Computed values

| crystal | space group | case | functional | remark | result | experimental value |
|---|---|---|---|---|---|---|
| WNbSe$_4$ | P-6m2 | neutral selenium self-interstitial ($\mathrm{Se_{i}}$), 54-atom host supercell | optB88-vdW | - | near-Fermi-level density of states (DOS, window half-width ≈ 0.4 eV) 0.289 states/eV per atom | - |
| NbVO5 | Cm | (010) surface, 5.6 Å film | SCAN | - | valence band maximum below the vacuum level 7.5 eV | - |
| AlGaNAs | Pmm2 | carbon at the nitrogen position ($\mathrm{C_{N}}$), 12.5% C-doped | AM05 | - | near-Fermi-level density of states (DOS, window half-width ≈ 0.4 eV) 0.177 states/eV per atom | - |
| Al$_6$AsP$_3$Sb$_2$ | C2 | - | DFT-PBEsol | - | longitudinal sound speed in the polycrystalline material 5.986 km/s; v$_t$ (polycrystal) 3.322 km/s; θ$_D$ from the mean sound velocity 384.4 K | - |
| CdCl2-type CoCl$_2$ | R-3m | two-dimensional structure, 3-layer stack | LDA+U | - | electron affinity χ 5.4 eV | - |
| Ga$_2$S$_2$Te(100) slab | I4$_1$md | film thickness 14.5 Å | PBE+D3(BJ) | - | electron affinity χ 3.4 eV | - |
| zinc blende CdS(110) slab | - | film thickness 14.6 Å | DFT-PBE | - | electron affinity χ 4.6 eV | CdS (P63mc): electron affinity = 4.5 eV (approximate value) |
| Ba2HfZrO6 | P4/mmm | In substituting for Hf, 1 in 4 | DFT-r2SCAN | - | unit-cell parameter a 4.198 Å; unit-cell edge length c 8.396 Å; average bond length at the dopant site (6 nearest neighbors) 2.160 Å; relative change in volume per atom 0.967 % | - |
| InSb(110) slab | - | film thickness 4.7 Å | DFT-HSE06 | - | electron affinity χ 3.5 eV | electron affinity = 4.59 eV (single crystal, (110) face, photoelectric threshold minus gap) |
| GeSc$_2$Te$_4$(100) slab | I-4m2 | film thickness 5.9 Å | HSE03 | - | valence band maximum below the vacuum level 5.2 eV | - |
| ordered Mg$_{0.25}$Cd$_{0.25}$Zn$_{0.5}$O(11-20) slab | P3m1 | film thickness 5.0 Å | PBE+D3 | - | electron affinity χ 3.7 eV | - |
| BiFeV | F-43m | - | SevenNet-l3i5 (machine-learned potential) | - | mean atomic volume 17 Å³ per atom | - |
| W4MoN5 | P-6m2 | neutral Mo vacancy, 40-atom cell | DFT-r2SCAN | - | avg. 1NN radial relaxation around the defect (+ outward, − inward) -0.002 Å; largest displacement of a host atom 0.141 Å | - |
| YTlS$_2$ | R-3m | neutral interstitial copper ($\mathrm{Cu_{i}}$), 28-atom simulation cell, with respect to the elemental phases | DFT-PBEsol | - | formation energy 1.7 eV | - |
| Y$_3$LaSe$_4$ | Pm-3m | strontium at the lanthanum position ($\mathrm{Sr_{La}}$), 25% Sr-doped | revTPSS | - | near-Fermi-level density of states (DOS, window half-width ≈ 0.4 eV) 0.508 states/eV per atom | - |
| Pd$_2$CaAs$_2$ | - | (100) thin film, film thickness ~9 Å, plane indexed on the ordered lattice | DFT-PBEsol | doubtful | near-Fermi-level density of states (DOS, window half-width ≈ 0.2 eV) 0.443 states/eV per atom | - |